Simulation summary

Formula, Symmetry, Method, Result
Ni12H, P-3m1, r2SCAN, calculated density 9.12 g/cm^3; formation energy with respect to competing phases 20 meV per atom; cohesive energy 4.46 eV/atom; total density of states (TDOS) at EF 1.29 per eV per atom
SbAsCl5F3, Cm, r2SCAN+D4, calculated density 2.82 g/cm^3